## fluorinated β-Ga2O3(010), with 11.6 F per nm², reaction Ga(PEt3)* + 3 F* → Ga vacancy + GaF3(PEt3)(g) at a top Ga atom (originally bonded to 3 F and 2 O), 1.37 nm² cell
rev-vdW-DF2//r2SCAN+rVV10 results
remark: not checked against measurements; the surface is metastable, as it has a lower form
desorption energy of the volatile etch product: 4.57 eV

## HfF4(100), reaction Hf(CH3)2* + 2 F* → Hf vacancy + HfF2(CH3)2(g) at a top Hf atom (originally bonded to 6 F), 1.52 nm² cell
ωB97M-V//r2SCAN+rVV10 results
remark: not checked against measurements
desorption energy of the volatile etch product: 3.47 eV

## fluorinated m-HfO2(-111), F areal density 18.3 × 10¹⁴ cm⁻², reaction Hf(NMe2)* + 3 F* → Hf vacancy + HfF3(NMe2)(g) at a top Hf atom (originally bonded to already come out onto the surface, 6.3 Å from its site, and has 6 F), for a reconstructed variant of the surface, lateral cell area 1.31 nm²
ωB97M-V//r2SCAN+rVV10 results
remark: not checked against measurements; the surface has many rebuilt forms, and lower ones may exist; the surface is metastable, as it has a lower form
desorption energy of the volatile etch product: 3.10 eV

## bare amorphous Al2O3, reaction Al(acnac)3* + 3 H* (on O) → Al vacancy holding 3 H + Al(acnac)3(g) (acnac = 4-iminopent-2-en-2-olate) at a top Al atom (originally bonded to 3 O), 1.11 nm² cell
r2SCAN+rVV10 results
remark: not checked against measurements; a state may be metastable; crowded by its periodic images; one patch of a glass that a learned potential made
desorption energy of the volatile etch product: 2.69 eV

## (11-20) surface of α-AlF3, reaction AlH2* + F* → Al vacancy + AlH2F(g) at a top Al atom (originally bonded to 5 F), 1.39 nm² supercell
ωB97M-V//r2SCAN+rVV10 results
remark: not checked against measurements
desorption energy of the volatile etch product: 3.37 eV

## CoCl2(10-14), reaction Co(C2H5)* + Cl* → Co vacancy + CoCl(C2H5)(g) at a top Co atom (originally bonded to 5 Cl), 1.49 nm² cell
HSE06-D3(BJ)//r2SCAN+rVV10 results
remark: not checked against measurements; another spin state is close in energy; its electronic state is in doubt
desorption energy of the volatile etch product: 1.73 eV

## MgF2 (110) surface, reaction Mg(py)* + 2 F* → Mg vacancy + MgF2(py)(g) (py = pyridine) at a top Mg atom (originally bonded to 5 F), 1.58 nm² supercell
RPBE//r2SCAN+rVV10 results
remark: not checked against measurements
desorption energy of the volatile etch product: 3.89 eV

## fluorinated wurtzite ZnO(10-10) with 11.9 F/nm², reaction Zn(CH3CN)* + 2 F* → Zn vacancy + ZnF2(CH3CN)(g) at a top Zn atom (originally bonded to 4 F and 1 O), 1.34 nm² supercell
RPBE//r2SCAN+rVV10 results
remark: not checked against measurements; the surface is metastable, as it has a lower form
desorption energy of the volatile etch product: 1.09 eV

## ZrF4 (β polymorph), (100) surface, reaction Zr(TMEDA)* + 4 F* → Zr vacancy + ZrF4(TMEDA)(g) (TMEDA = tetramethylethylenediamine) at a top Zr atom (originally bonded to 6 F), 1.54 nm² supercell
ωB97M-V//r2SCAN+rVV10 results
remark: not checked against measurements
desorption energy of the volatile etch product: 3.61 eV

## clean In2O3(111), bixbyite (D5_3) structure, reaction In(HCOO)3* + 3 H* (on O) → In vacancy holding 3 H + In(HCOO)3(g) at a top In atom (originally bonded to 5 O), 1.78 nm² supercell
RPBE//r2SCAN+rVV10 results
remark: not checked against measurements; a state may be metastable; the last uptake includes an O atom's return to its site
desorption energy of the volatile etch product: 1.03 eV

## LaF3 (0001) surface, reaction La(OH)* + 2 F* → La vacancy + LaF2(OH)(g) at a top La atom (originally bonded to 9 F), 1.33 nm² supercell
rev-vdW-DF2//r2SCAN+rVV10 results
remark: not checked against measurements
desorption energy of the volatile etch product: 5.42 eV

## NiCl2 (10-14) surface, reaction Ni(acac)* + Cl* → Ni vacancy + NiCl(acac)(g) at a top Ni atom (originally bonded to 5 Cl), 1.44 nm² supercell
HSE06-D3(BJ)//r2SCAN+rVV10 results
remark: not checked against measurements
desorption energy of the volatile etch product: 2.74 eV